- InGa3P4 (space group Pmm2): DFT (PBEsol) (remark: doubtful) one-third of the trace of the high-frequency dielectric tensor 10.90, orientationally averaged refractive index in the long-wavelength limit 3.302
- In5P4As (space group I-4): mBJ calculated E_gap 1.33 eV
- AuCu5 (space group P-62m): DFT-LDA electronic DOS in a window of about ±0.2 eV centered on the Fermi energy 0.305 states/eV per atom
- LaPtP (space group P-6m2): PET-OMAD-S (machine-learned potential) (remark: without LO-TO splitting) highest phonon wavenumber at q = 0 (without LO–TO splitting) 278 cm^-1
- TaCo2B4 (space group Immm): DFT (PBEsol) (remark: without LO-TO splitting) highest phonon wavenumber at q = 0 (without LO–TO splitting) 823 cm^-1
- Nb3Co (space group Fm-3m): HISS lowest optical phonon frequency at Γ (imaginary shown as negative) 193.4 cm^-1
- Na7LiO4 (space group Imm2): r2SCAN meta-GGA frequency of the highest optical mode at Γ in the computed cell 435.0 cm^-1, Li2O–Na2O mixing energy (P42/mnm endmembers as reference) 24.97 meV per atom
- RbAgF6 (space group R-3m), external pressure of 1.5 GPa: PET-OMat-S (machine-learned potential) volume per atom 16.2 Å3/atom